Computed values

HSE06 predicts that a neutral carbon interstitial in Ge3Si7C2 in P3m1 (36-atom cell, from the pure elements) (remark: doubtful: it includes the strain energy of another functional's geometry) has a defect formation energy of 1.4 eV.

optPBE-vdW predicts that neutral antisite palladium on the gold sublattice (site 3 of 7) in InAu14Pd in Amm2 (32-atom cell, from the pure elements) (remark: doubtful: it includes the strain energy of another functional's geometry) has a defect formation energy of -0.4 eV.

r2SCAN+rVV10 gives a neutral hydrogen interstitial in NiCoLa2N in P4/mmm (30-atom cell, from the pure elements) (remark: doubtful: the cells may differ in a second way, such as a distortion that only some of them made, so their differences needn't come from the stated change) a defect formation energy of -0.6 eV.

optB86b-vdW predicts that a neutral nitrogen interstitial in Ta5BaO8 in P4/m (28-atom cell, from the pure elements) (remark: doubtful: it includes the strain energy of another functional's geometry) has a defect formation energy of -0.5 eV.

LDA predicts that neutral antisite platinum on the niobium sublattice in PtNbHfS6 in P3m1 (36-atom cell, from the pure elements) (remark: doubtful: it includes the strain energy of another functional's geometry) has a defect formation energy of 2.8 eV.

MACE-MPA-0+D3(BJ) (machine-learned potential) predicts that a neutral Zr-on-Hf antisite (site 1 of 2) in Hf2ZrTiS8 in P3m1 (36-atom cell, from the pure elements) has a defect formation energy of 0.2 eV.

MS-PBEl gives the neutral molybdenum vacancy (site 2 of 2) in Al9Mo3Ti4 in P4/mmm (32-atom cell, from the pure elements) (remark: doubtful: it includes the strain energy of another functional's geometry) a defect formation energy of 1.4 eV.

r²SCAN predicts that a neutral O interstitial in In5GaP4As2 in P3m1 (36-atom cell, from the pure elements) has a defect formation energy of -1.5 eV.

r²SCAN predicts that the neutral fluorine vacancy in NbFeF6 in Fm-3m (32-atom cell, from the pure elements) has a defect formation energy of 5.4 eV.

HSE06 gives a neutral palladium interstitial in Sn4AuPd3Ba2 in P-4m2 (30-atom cell, from the pure elements) (remark: doubtful: it includes the strain energy of another functional's geometry) a defect formation energy of -0.1 eV.

PBEsol gives a neutral hydrogen interstitial in ZrHf4C5 in I4/mmm (50-atom cell, from the pure elements) a defect formation energy of 0.7 eV.

HSE06 gives the neutral cesium vacancy in BiCs2F6 in P-3m1 (27-atom cell, from the pure elements) (remark: doubtful: it includes the strain energy of another functional's geometry) a defect formation energy of 4.5 eV.

MS1 predicts that a neutral Se vacancy in In2Ga2SeTe3 in P3m1 (32-atom cell, from the pure elements) (remark: doubtful: it includes the strain energy of another functional's geometry) has a defect formation energy of 2.3 eV.

optB86b-vdW predicts that the neutral copper vacancy in Cu2ScLuO2Se2 in P4mm (32-atom cell, from the pure elements) (remark: doubtful: it includes the strain energy of another functional's geometry) has a defect formation energy of -0.1 eV.

PBEsol predicts that a neutral N vacancy in K3H2GeNO3 in P-1 (40-atom cell, from the pure elements) has a defect formation energy of 3.2 eV.

LDA gives a neutral Sb interstitial in Ti2SbS in R3m (52-atom cell, from the pure elements) (remark: doubtful: it includes the strain energy of another functional's geometry) a defect formation energy of 4.4 eV.

vdW-DF3-opt2 gives the neutral copper vacancy (site 2 of 2) in AlCu3S4 in I-42m (40-atom cell, from the pure elements) (remark: doubtful: it includes the strain energy of another functional's geometry) a defect formation energy of 1.6 eV.

HSE06 gives the neutral yttrium vacancy in ZrAgYS4 in Imma (28-atom cell, from the pure elements) (remark: doubtful: it includes the strain energy of another functional's geometry) a defect formation energy of 10.5 eV.

SevenNet-l3i5 (machine-learned potential) gives a neutral O interstitial in BaSrGeO4 in P21/m (28-atom cell, from the pure elements) a defect formation energy of 0.8 eV.

BEEF-vdW gives a neutral Ti-on-Nb antisite (next to 4 Nb, 2 Ta and 2 Ti) in TiTaNb3 in P-1 (30-atom cell, from the pure elements) (remark: doubtful: it includes the strain energy of another functional's geometry) a defect formation energy of 0.1 eV.

r²SCAN predicts that a neutral Au-on-Nb antisite (site 2 of 7) in Nb13Au3 in Amm2 (32-atom cell, Nb-rich) has a defect formation energy of 0.3 eV.

PBEsol predicts that a neutral hydrogen interstitial in Ru3HfSc2 in P4/mmm (24-atom cell, from the pure elements) has a defect formation energy of -0.8 eV.

HSE06 predicts that the neutral aluminum vacancy (site 5 of 5) in Al9CoMo2 in P1 (36-atom cell, from the pure elements) (remark: doubtful: it includes the strain energy of another functional's geometry) has a defect formation energy of 2.3 eV.

HSE06 predicts that the neutral potassium vacancy in CuAgK2F6 in I4/mmm (30-atom cell, from the pure elements) (remark: doubtful: it includes the strain energy of another functional's geometry) has a defect formation energy of 4.2 eV.

HSE06 predicts that a neutral carbon interstitial in Al2AgAu2La in P-3m1 (24-atom cell, from the pure elements) (remark: doubtful: it includes the strain energy of another functional's geometry) has a defect formation energy of 1.7 eV.

r2SCAN+rVV10 predicts that the neutral platinum vacancy (site 4 of 5) in NiPt14V in P4/mmm (32-atom cell, from the pure elements) (remark: doubtful: it includes the strain energy of another functional's geometry) has a defect formation energy of 1.3 eV.

SevenNet-0 (machine-learned potential) predicts that the neutral molybdenum vacancy in Sn2Mo in I4/mcm (24-atom cell, Mo-rich) has a defect formation energy of 0.4 eV.

PET-OMat-S (machine-learned potential) predicts that the neutral cobalt vacancy (site 2 of 8) in Co12W2NbTa in Pmm2 (32-atom cell, from the pure elements) has a defect formation energy of 2.0 eV.

PBEsol predicts that the neutral magnesium vacancy (site 2 of 2) in InIrMg2O6 in R3 (40-atom cell, from the pure elements) (remark: not the ground state) has a defect formation energy of 5.9 eV.

PBEsol predicts that the neutral titanium vacancy (8-fold site) in Mn4WTi5 in P4/mmm (40-atom cell, from the pure elements) has a defect formation energy of 4.5 eV.

HSE06 gives the neutral boron vacancy in PdPt6Ca3B2 in C2/m (36-atom cell, from the pure elements) (remark: doubtful: it includes the strain energy of another functional's geometry) a defect formation energy of 1.4 eV.

PBEsol predicts that a neutral He interstitial in Mg2Pt5Sb in Pbam (32-atom cell, from the pure elements) has a defect formation energy of 3.3 eV.